With r2SCAN with HSE06 band edges, we obtain for crystalline Os on amorphous ZrO2 with 4.5 O/nm² between them (remark: a learned potential made the glass; doubtful) a hole barrier of 2.916 eV. Calculations on Si0.8Ge0.2O2 on 4H-SiC with r2SCAN with hybrid band edges (remark: a learned potential made the glass) yield a hole barrier of 3.463 eV. Calculations on Al0.9Sr0.1O1.45 on 4H-SiC with r2SCAN with hybrid band edges (remark: a learned potential made the glass) yield a hole barrier of 3.466 eV. With r2SCAN with HSE06 band edges, we obtain for crystalline TiZrN2 on amorphous ZrO2 (remark: a learned potential made the glass; doubtful) a hole barrier of 4.338 eV. Calculations on Al0.7Ta0.3O1.54N0.17 on GaN with r2SCAN with hybrid band edges (remark: a learned potential made the glass) yield a hole barrier of 1.084 eV. With r2SCAN with HSE06 band edges, we obtain for Al3Ir on amorphous ZrO2 (remark: a learned potential made the glass; doubtful) a hole barrier of 4.255 eV. Calculations on amorphous Si0.6Y0.4O1.54N0.17 on 4H-SiC with r2SCAN with hybrid band edges (remark: a learned potential made the glass) yield a hole barrier of 2.092 eV. Calculations on AlFe/ZrO2 with r2SCAN with HSE06 band edges (remark: a learned potential made the glass; doubtful) yield a hole barrier of 4.191 eV. With r2SCAN with HSE06 band edges, we obtain for Pd3Ta/Al2O3 (remark: a learned potential made the glass; doubtful) a hole barrier of 3.839 eV. With r2SCAN with HSE06 band edges, we obtain for largely disordered Pt3Lu on amorphous HfO2 with 2 O/nm² between them (remark: a learned potential made the glass; doubtful) a hole barrier of 3.226 eV. Calculations on 1L Bi2Se3 supported on Ru (11-20) with r2SCAN+rVV10 with HSE06 band edges (remark: the sheet didn't stay whole; this method failed a lab check: a barrier's change between two contacts, against spectra) yield a hole barrier of 1.413 eV. With r2SCAN with HSE06 band edges, we obtain for largely disordered LaRe/ZrO2, interfacial oxygen 7 nm⁻² (remark: a learned potential made the glass; doubtful) a hole barrier of 4.273 eV. With r2SCAN with hybrid band edges, we obtain for amorphous Zr0.7Mg0.3O1.7 on GaN (remark: a learned potential made the glass) a hole barrier of 1.165 eV. With r2SCAN with HSE06 band edges, we obtain for AlZr/Al2O3 (remark: a learned potential made the glass; doubtful) a hole barrier of 4.637 eV. With r2SCAN with HSE06 band edges, we obtain for Cu3Bi/ZrO2 (remark: a learned potential made the glass; doubtful) a hole barrier of 3.678 eV. With r2SCAN with HSE06 band edges, we obtain for AgTl/SiO2 (remark: a learned potential made the glass; doubtful) a hole barrier of 5.482 eV.